Calculated properties

Formula & System & Functional & Remark & r(Cl-Sn) [Å] & Length of the Cl-Si bond to the substrate [Å] & Vertical offset Δz from the highest non-H atom of the pre-adsorption surface [Å] \\
\hline
clean Si-Co-Si trilayer-terminated CoSi2(111) & Cl atom (in Cl2Sn; bonded to Sn, and to Si of the surface; one of 2 alike) of reacted SnCl4 (split into Cl2Sn (on Co and Si) and 2 × Cl (on Co and Si)), at a coverage of 0.91/nm² & r²SCAN+rVV10 & other products may be lower & 2.77 & 2.22 & 2.1 \\